Computed values

With PBE, we obtain for the ScZnAlO4 (11-20) surface (No. 160) (6.4-Å-thick slab) an electron affinity of 2.69 eV.
Calculations on the Sb_Pb defect in PbSi2N4 (No. 122) (1 in every 4 substituted) with LAK (remark: doubtful) yield a total magnetic moment per cell of 0.001 μB and a largest local magnetic moment (spin contribution) of 0.000 μB.
Calculations on YPbPS (No. 123) with PBEsol (remark: without LO-TO splitting) yield an ω_max(Γ) of 215 1/cm.
Calculations on a sheet of SnZrS2Se2 with PBEsol yield a Γ-point frequency of the computational cell's topmost phonon branch of 315.1 1/cm.
With PET-OMat-S (machine-learned potential), we obtain for the Ru2Ni2Cu (001) surface (No. 12) (5.4-Å-thick slab) a surface formation energy of 3.12 J/m^2.
Calculations on the N_O defect (next to 4 Mg and 2 Zn) in Mg5ZnO6 (No. 12) (1 in every 12 substituted) with vdW-DF2 yield a total magnetic moment per cell of 1 μB and a largest local magnetic moment (spin contribution) of 0.536 μB.
Calculations on the Mn_Al defect in hcp Al (1 in every 48 substituted) with PBEsol yield a lattice constant a of 2.825 angstrom, a unit cell dimension c of 4.671 angstrom, an average distance from the impurity site to the 12 nearest atoms of 2.775 angstrom and a relative change in volume per atom of -1.115 %.
Calculations on the (100) surface of In4AlSb5 (Imm2) (4.6 Å film) with PBE yield an electron affinity of 3.46 eV.
With AM05, we obtain for a neutral Ge vacancy in antifluorite Mg2Ge (Fm-3m) (24-atom cell) a total magnetic moment per cell of 0.000 μB and a largest local magnetic moment (spin contribution) of 0.000 μB.
With r²SCAN+D3(BJ), we obtain for Na2Li2Ta3NbO12 (R3) (remark: doubtful: the cell and its end members may not have kept one structure) a ΔH_mix relative to NaLiNb2O6 (R3) and NaLiTa2O6 (R3) of 1.436 meV per atom.
With PBEsol, we obtain for the Se_i[0] defect in NaBiSe2 (No. 160) (supercell of 32 atoms) a largest displacement magnitude among host-lattice atoms of 0.123 angstrom.
With PBEsol, we obtain for frohbergite (FeTe2) a N(E) within ~0.4 eV of EF of 0.279 states/eV per atom.